DFT results

HISS gives IrCo6Ni5 [Cmmm] a calculated band gap of 0.0 eV. hybrid DFT (HSE06) gives macedonite (PTO) (+2.25% shear strain between [110] and [001]) a calculated band gap of 3.2 eV. evGW0@r²SCAN predicts that Sr3PbS4 [P4/mmm] (on the lattice of Sr3CaS4) has a calculated band gap of 2.2 eV. HSEsol gives C2H7NS [Cc] (at 1.5 GPa) a calculated band gap of 4.9 eV.